DFT results

Calculations on SrAgGa2Al (space group I-4m2) with r²SCAN yield a C11 of 119 GPa, a C12 of 19.9 GPa, a C13 of 45.6 GPa, a C33 of 117 GPa, a C44 of 42.6 GPa and a C66 of 30.6 GPa.
Calculations on Rh5TaTi4 (space group P4/mmm, tetragonal) with r²SCAN yield a C11 of 335 GPa, a C12 of 125 GPa, a C13 of 170 GPa, a C33 of 312 GPa, a C44 of 66.2 GPa and a C66 of 50.5 GPa.
With r2SCAN+rVV10, we obtain for ScTe2 (space group C2/m) a C44 of 33.8 GPa, a C55 of 31.3 GPa, a C66 of 16.8 GPa, a C15 of -1.9 GPa, a C25 of 5.6 GPa and a C35 of 8.1 GPa.
With r²SCAN, we obtain for GaAu4Sr2Si3 (space group P-4m2, tetragonal) a C11 of 147 GPa, a C12 of 45.6 GPa, a C13 of 74.2 GPa, a C33 of 142 GPa, a C44 of 45.7 GPa and a C66 of 28.9 GPa.
With r²SCAN, we obtain for InAu7Sr2 (space group P-4m2, tetragonal) a C11 of 76.4 GPa, a C12 of 68.9 GPa, a C13 of 78.1 GPa, a C33 of 133 GPa, a C44 of 15.9 GPa and a C66 of 12.5 GPa.
With r²SCAN, we obtain for HfCrCuSe4 (space group Imma, orthorhombic) a C44 of 39.8 GPa, a C55 of 35.0 GPa and a C66 of 25.5 GPa.
With r²SCAN, we obtain for Zn3CaGe2 (space group C2/m, monoclinic) a C11 of 139 GPa, a C12 of 34.0 GPa, a C13 of 35.1 GPa, a C22 of 118 GPa, a C23 of 45.1 GPa and a C33 of 99.5 GPa.
With r²SCAN, we obtain for Zn3Se2S (space group Cc, monoclinic) a C46 of -11.6 GPa.
Calculations on AlZnRhTi (space group F-43m, cubic) with r²SCAN yield a C11 of 189 GPa, a C12 of 156 GPa and a C44 of 106 GPa.
Calculations on BaSi6N8 (space group Imm2, orthorhombic) with r²SCAN yield a C44 of 84.1 GPa, a C55 of 145 GPa and a C66 of 97.9 GPa.
With r2SCAN+rVV10, we obtain for BaYAgS3 (space group P21/m) a C46 of 0.7 GPa.
Calculations on Sr3Zn2Sn2 (space group Immm) with r²SCAN yield a C44 of 19.8 GPa, a C55 of 22.2 GPa and a C66 of 28.6 GPa.